First-principles data

Compound; Symmetry; System; Functional; Electronic density of states near the Fermi level (within about 0.2 eV) [states/eV per atom]; Average Fermi velocity [10⁵ m/s]
Hf2CO; P-3m1; on the lattice of Hf2CN; GGA-PBE; 0.245; 3.925